First-principles data

Ba4CuAu2 [C2/m] by HSE06 -> computed energy band gap 0.00 eV
tetragonal AgZrHf [P4/nmm] by LDA -> computed energy band gap 0.00 eV
orthorhombic GaSrSb [Pnma], (110) slab, 8.3 Å thick film by HSE06 -> computed energy band gap 0.00 eV
orthorhombic Sn2Pb2S3Te [Amm2] by HSE06 -> computed energy band gap 0.57 eV
Li2SrPH [Cmcm] by DD-RSH-CAM -> computed energy band gap 2.38 eV
tetragonal Ag5ZrMg4 [P4/mmm], (110) slab, 4.5 Å thick film by LDA -> computed energy band gap 0.00 eV
monoclinic AuKBr3 [C2/m] by PBEsol -> computed energy band gap 0.47 eV
monoclinic Hg2PdK2Cl8 [C2/m] by EV93 -> computed energy band gap 1.89 eV